DFT results

[RPBE] Sn ad-cluster of 3 atoms on Ta(110), most stable structure located, not reacted with the substrate (remark: the same calculation in r2SCAN+rVV10 missed its lab check): Eb = [n E_adatom/slab − E_cluster/slab − (n − 1) E_slab]/n = 0.20 eV, dissociation energy for loss of one atom as an isolated adatom = 0.33 eV, per-atom atomization energy of the supported cluster, to free atoms and the bare surface = 3.79 eV
[RPBE] a 5-atom Sn cluster on Ru(0001), lowest form found, unreacted with the surface (remark: the same calculation in r2SCAN+rVV10 missed its lab check): Eb = [n E_adatom/slab − E_cluster/slab − (n − 1) E_slab]/n = 0.12 eV, dissociation energy for loss of one atom as an isolated adatom = 0.09 eV, per-atom atomization energy of the supported cluster, to free atoms and the bare surface = 3.99 eV, E_3 + E_2 − EN (adsorbed clusters, N the total number of atoms) = 0.11 eV
[r2SCAN+rVV10] a 6-atom Ag cluster on bare TiN(100), lowest form found, unreacted with the surface (remark: this method missed its lab check; a larger cell may hold a lower, longer shape): Eb = [n E_adatom/slab − E_cluster/slab − (n − 1) E_slab]/n = 0.68 eV, dissociation energy for loss of one atom as an isolated adatom = 1.03 eV, formation energy per metal atom (reference: bulk metal) = 0.92 eV, per-atom atomization energy of the supported cluster, to free atoms and the bare surface = 2.25 eV, E_4 + E_2 − EN (adsorbed clusters, N the total number of atoms) = 1.48 eV, E_3 + E_3 − EN (adsorbed clusters, N the total number of atoms) = 1.59 eV
[rev-vdW-DF2] Co_4 cluster on α-cristobalite SiO2(101) with 4.9 Si-CH3 groups per nm², most stable structure located, not reacted with the substrate (remark: the same calculation in r2SCAN+rVV10 missed its lab check; rests on an intact structure that is metastable against reacting with the surface): Eb = [n E_adatom/slab − E_cluster/slab − (n − 1) E_slab]/n = 2.05 eV, formation energy per metal atom (reference: bulk metal) = 2.78 eV, per-atom atomization energy of the supported cluster, to free atoms and the bare surface = 2.39 eV, E_2 + E_2 − EN (adsorbed clusters, N the total number of atoms) = 2.77 eV
[PBEsol] Ti3 cluster on H-terminated Si(111) (one H per top Si atom), lowest-energy configuration found, surface reaction allowed (remark: the same calculation in r2SCAN+rVV10 missed its lab check; it reacts with the surface, and a lower structure may well be missing): Eb = [n E_adatom/slab − E_cluster/slab − (n − 1) E_slab]/n = 1.49 eV, formation energy per metal atom (reference: bulk metal) = 0.82 eV, per-atom atomization energy of the supported cluster, to free atoms and the bare surface = 5.00 eV
[PBEsol] a 6-atom Ru cluster on bare θ-TaN(0001), ending in Ta, lowest form found, unreacted with the surface (remark: the same calculation in r2SCAN+rVV10 missed its lab check): Eb = [n E_adatom/slab − E_cluster/slab − (n − 1) E_slab]/n = -0.15 eV, formation energy per metal atom (reference: bulk metal) = 0.00 eV, per-atom atomization energy of the supported cluster, to free atoms and the bare surface = 7.77 eV, E_3 + E_3 − EN (adsorbed clusters, N the total number of atoms) = 0.15 eV
[rev-vdW-DF2] cluster of 5 Au atoms on the bare GaAs(110) surface, most stable structure located, not reacted with the substrate (remark: the same calculation in r2SCAN+rVV10 missed its lab check; may include a change of the surface itself; a larger cell may hold a lower, longer shape; the flat form isn't level): Eb = [n E_adatom/slab − E_cluster/slab − (n − 1) E_slab]/n = 0.48 eV, dissociation energy for loss of one atom as an isolated adatom = 0.43 eV, formation energy per metal atom (reference: bulk metal) = 0.64 eV, per-atom atomization energy of the supported cluster, to free atoms and the bare surface = 2.73 eV, E_3 + E_2 − EN (adsorbed clusters, N the total number of atoms) = -0.03 eV
[PBEsol] Rh5 on F-terminated α-Al2O3(0001) (bridging F density 15.3 nm⁻²), most stable structure located, not reacted with the substrate (remark: the same calculation in r2SCAN+rVV10 missed its lab check): Eb = [n E_adatom/slab − E_cluster/slab − (n − 1) E_slab]/n = 3.45 eV, dissociation energy for loss of one atom as an isolated adatom = 4.89 eV, formation energy per metal atom (reference: bulk metal) = 3.21 eV, per-atom atomization energy of the supported cluster, to free atoms and the bare surface = 3.47 eV, E_3 + E_2 − EN (adsorbed clusters, N the total number of atoms) = 5.38 eV